| Crystal | Space group | Case | Functional | Result |
|---|---|---|---|---|
| tetragonal HfTi5N6 | P4/mmm, No. 123 | - | optB88-vdW | density of states within about 0.4 eV of the Fermi level 0.418 states/eV per atom |
| monoclinic SrSn2Te3 | C2/m, No. 12 | (010)-oriented surface, 20.5-Å-thick slab | r2SCAN | electron affinity 4.7 eV |